Calculated properties

Ge8SSe6Te (P1)
functional: HSE06 hybrid DFT
remark: doubtful
calculated largest energy gap near the Fermi level: 0.608 eV
calculated ε(lowest unoccupied) − ε(highest occupied): 0.608 eV

MnO2, (001) film, about 10 Å thick, with Se for the outermost O
functional: r2SCAN meta-GGA
electron work function: 5.8 eV